Computed values

| compound | space group | system | theory | remark | result |
|---|---|---|---|---|---|
| a-InGaZnO4 (cooling rate 3 K/ps) | - | Ga atom (bonded to 4 O at 1.83 to 1.98 Å), defect-free, quenched sample 3 | r²SCAN | such values missed their lab check; a learned potential made the glass | ⁷¹Ga quadrupolar coupling constant C_Q 22.1 MHz; ηQ 0.40 |
| cyclo[C(CHCH3)CHCHCHCHCH]* + * → cyclo[C(CHCH2)CHCHCHCHCH]* + H* over Ru(0001) | - | - | rev-vdW-DF2 | - | C-H bond length in the transition state (breaking bond) 1.45 angstrom; absolute value of the transition-state imaginary frequency, frozen slab 820 cm-1; Q_ads^TS (Bader, net) -0.55 e; ZPE correction to Ea,fwd -0.17 eV |
| AlN(0001), with NH2 on three in four of the top Al atoms and NH3 on the rest | - | reaction Ru(PhEt)(Et-chd) → Ru(PhEt)* + Et-chd (Ru(PhEt)(Et-chd) = (1-ethyl-1,4-cyclohexadiene)(ethylbenzene)ruthenium), 1.00 nm² cell, gas at 10 Pa | transition-state theory on rev-vdW-DF2//r2SCAN+rVV10 | this method missed its lab check on sticking probabilities; a lower path may exist; an upper limit; from a constrained structure, not a true saddle; the polar slab has an unscreened field; with estimated vibrations | log10 γ (γ = reaction probability per collision) at 250 °C -22.3 |
| pristine GaN(10-10) | - | recoil ejection of N from the surface, kick 50° from the outward normal at a random open azimuth to the N atom, which has 3 N-Ga bonds to the surface and is outermost, 0.99 nm² cell at 0 K, one trajectory after a recoil of 8.592 eV | r2SCAN molecular dynamics | - | net potential-energy increase ΔEp after 7.93 fs 2.45 eV; net potential-energy increase ΔEp after 15.35 fs 4.39 eV; net potential-energy increase ΔEp after 25.76 fs 5.63 eV; net potential-energy increase ΔEp after 36.53 fs 6.02 eV; net potential-energy increase ΔEp after 52 fs 6.25 eV; net potential-energy increase ΔEp after 69.11 fs 6.48 eV |
| layered hexagonal (held flat) AlN with Gd on 33.3% of the cation sites | - | clamped to the wurtzite phase's (0001) plane at -1% biaxial strain, one quasi-random Al32Gd16N48 cell | GGA-PBEsol | not checked against measurements | unit-cell edge length a 3.321 angstrom; unit-cell edge c 5.153 angstrom |
| C substituting for Cl in free-standing monolayer BiOCl | - | - | rev-vdW-DF2 | the same atoms are lower as another defect; its spin or shape changed in this method; such values missed their lab check | trap level Et − Ev (2+/2−) 2.32 eV; trap depth Ec − Et (2+/2−) 0.43 eV; defect level ε(+2/-2) with respect to the vacuum level -5.34 eV |
| amorphous InGaZnO_x (In/Ga/Zn molar ratio 1/1/4) | - | H atom (neighbours Zn at 1.80 Å (which has 3 O), Zn at 1.87 Å (4 O); nearest O at 2.13 and 2.31 Å) with the most spin in its sphere at an O vacancy holding two H (charge +1; as two H on metals; the missing O was bonded to 2 In and 2 Zn; nearest metals Zn at 2.0 Å, In at 2.0 Å, Zn at 2.2 Å, In at 2.9 Å and Ga at 3.0 Å) | r²SCAN | a learned potential made the glass; the structure isn't a minimum in HSE06; this form is never the stable one in HSE06 | s contribution to the local spin moment in the PAW sphere 0.188 electrons |
| YF3 (010) | - | reaction Y* + 3 F* + Sn(acac)2(g) → Y vacancy + YF2(acac)(g) + SnF(acac)(g) at a top Y atom (originally bonded to 8 F), 1.66 nm² cell | RPBE//r2SCAN+rVV10 | r2SCAN+rVV10 missed its lab check on which materials etch | overall reaction energy per removed atom 2.33 eV |
| SiClI* ⟶ SiI* + Cl* at the Ni-terminated (100) facet of δ-phase Ni2Si (lattice constants b < a < c) | - | - | harmonic transition-state theory on RPBE//rev-vdW-DF2 | an adsorbate has partly split | log10 of the rate constant of the forward reaction in s⁻¹ at 200 °C 5.2; log10 of the rate constant of the forward reaction in s⁻¹ at 300 °C 6.4; log10 of the rate constant of the forward reaction in s⁻¹ at 400 °C 7.3 |
| the reaction cyclo[CH(Si)CHCHCHCH]* → (Cp)* + Si* on Ru/Si-terminated CsCl-type RuSi(110) | - | - | RPBE//rev-vdW-DF2 | not checked against measurements | energy change of the surface reaction, each species adsorbed on its own 0.32 eV |
| cubic GaAs | - | As vacancy adjacent to interstitial H, charge +1, spin 1/2, about Cs symmetry, nucleus: As with 4 Ga at 2.45 Å, 6.22 Å from the atom with the most spin | HSE | this charge is never the stable one | spin-up minus spin-down electron count in the atom's Voronoi cell 0.017 electrons; atomic s spin population ρs (PAW sphere) 0.002 electrons; spin-up minus spin-down p occupation in the atom's PAW sphere 0.007 electrons |
| diamond cubic Si | No. 227 | interstitial C adjacent to interstitial H, net spin 0 μB at charge +1 and 1 μB at charge 0 | r2SCAN + one-dimensional multiphonon theory with HSE06 coupling | such values missed their lab check badly, and real capture can be far faster | direct nonradiative multiphonon hole capture cross section at T = 300 K, initial charge state 0 5.6e-16 cm² |
| otherwise clean silicon (001)-(2×1) surface whose top atomic layer is germanium | - | reaction SiHCl2* → SiCl2* + H* (decomposition of an adsorbed fragment; the group's H moves to a surface Ge atom that is two bonds from its site, and its Si atom bonds to a surface Ge atom that is three or more bonds from its site) at the two atoms of one dimer (Ge-SiHCl2 and Ge-H), 2.36 nm² cell | HSE06-D3(BJ)//r2SCAN+rVV10 | r2SCAN+rVV10 missed its lab check on barriers; a bare dimer is flat rather than buckled in some state; a lower path may exist; a spin crossing wasn't calculated; its electronic state is in doubt | activation energy Ea 1.68 eV; ΔE‡_rev (referenced to an intermediate) 0.49 eV |
| cubic In2O3 | - | Cu at the In position, charge -1, spin 1/2, on the In site with 6 O at a mean 2.19 Å, about C2 symmetry, nucleus: In with 6 O at 2.15 to 2.23 Å, 3.29 Å from the atom with the most spin, mean of 2 alike | DD-PBE0 on HSE06 geometries | the isotropic part lacks core polarization | indium-115 isotropic HFC constant -28.1 MHz; anisotropic ¹¹⁵In hyperfine interaction constant b (A∥ = a + 2b) 0.49 MHz |
| B2 CuSc | No. 221 | r2SCAN structure | HSE | - | ρ₀ × λ, isotropic constant electron mean free path 9.00 ×10⁻¹⁶ Ω m² |
| aqueous-phase [In(H2PO4)2(H2O)4]+ | - | octahedral, singlet, ligand bound by 2 phosphoryl O, protonated at phosphoryl O ×4; ligand, in any protonation state: phosphate | ωB97M-V/SMD//B3LYP-D4 with no outer waters | - | IAO net charge q(In) 1.64 e; avg. IAO charge on a bound H2PO4 ligand -0.60 e; mean IAO charge of the aqua ligands 0.14 e; most positive IAO partial charge among the hydrogen atoms 0.443 e |
| Nb | No. 229 | isolated 0.7 nm thick (110) slab, 3 atomic layers, 300 K, current along [1-1-1] | PBEsol + non-self-consistent spin-orbit coupling on rescaled r2SCAN geometries | not checked against measurements | ballistic electrical conductance per unit transverse length 13.5 G₀/nm; G_ballistic/A 1.51 ×10¹⁵ S/m²; per-area ballistic conductance ratio (G/A)/(G/A)_bulk 0.786; relative conductivity σ/σ_bulk (constant-τ approximation, same τ for both) 0.726 |
| HfCp2Cl2 adsorbed on bare α-MoO3(010) | - | coverage 0.77 per nm², intact | rev-vdW-DF2//r2SCAN+rVV10 | not checked against measurements; the gap nearly closes, so it's sensitive to the cell and method | Ead (negative values indicate attraction to the surface) -0.46 eV |
| loss of one F atom from adsorbed SiF4 to the Mo(111) surface, leaving SiF3* and F* | - | - | rev-vdW-DF2 | DFT didn't follow the whole path | Si-F bond length in the transition state (breaking bond) 1.61 angstrom; absolute value of the transition-state imaginary frequency, frozen slab 91 cm-1; Q_ads^TS (Bader, net) -0.29 e; ZPE correction to Ea,fwd -0.03 eV |
| HfO2:Ce in the polar orthorhombic phase at 12.5% cation substitution, the dopants filling adjacent (100) cation planes in turn | - | stress-free, Hf28Ce4O64 cell, single domain, axis 1 the long one and 3 along the polarization as counted from fluorite | r2SCAN+rVV10 | - | clamped-ion e33 0.63 C/m²; internal-relaxation part of the piezoelectric stress coefficient e33 -2.44 C/m²; C33 (clamped-ion) 430 GPa |
| SiH3 on Si-terminated TaSi2(10-12) | - | - | RPBE//rev-vdW-DF2 | the same calculation in rev-vdW-DF2 missed its lab check | reaction energy of formation from gaseous SiH4 and gaseous H2 -0.37 eV |
| bare Ir(111) surface | - | Cl atom (bonded to 3 Ir of the surface; one of 2 alike) of the adsorbed product of the step MoO2Cl* → MoO2* + Cl* (earlier: MoO2Cl2 dissociates at its bond to Cl), coverage 0.98 per nm² | r2SCAN+rVV10 | the product may have lower forms | minimum Cl–Ir bond distance to the substrate 2.47 angstrom; distance from Cl to the farthest surface Ir atom bonded to it 2.51 angstrom; z coordinate relative to the highest non-hydrogen atom of the slab without adsorbate 1.9 angstrom |
| bond scission in SiHN(C(CH3)(NCH(CH3)2))(CH(CH3)2)* giving iPr-amd* + SiH* on CoSi(100) with mixed Co/Si termination | - | iPr-amd: N,N'-diisopropylacetamidinate | harmonic transition-state theory on r2SCAN+rVV10//rev-vdW-DF2 | the same calculation in rev-vdW-DF2 missed its lab check on barriers; the slab's lower magnetic state isn't used | log10 of the rate constant of the forward reaction in s⁻¹ at 200 °C 11.1; log10 of the rate constant of the forward reaction in s⁻¹ at 300 °C 11.4; log10 of the rate constant of the forward reaction in s⁻¹ at 400 °C 11.6; log10 of the reverse reaction rate per site in s⁻¹ at unit coverages and 300 °C 8.8 |
| reaction of H3PO4 with Mo(O)2(OH)(OMo(O)2(OH)) in aqueous solution to form P(O)(OH)2(OMo(O)2(OH)) and Mo(O)2(OH)2 | - | undissociated molecules at 1 mol/L in pure water, no explicit solvent | LC-ωPBE-D3(BJ)/SMD//B3LYP-D4 | checked against only a few measurements | ΔG_rxn at 25 °C 11.1 kJ mol⁻¹ |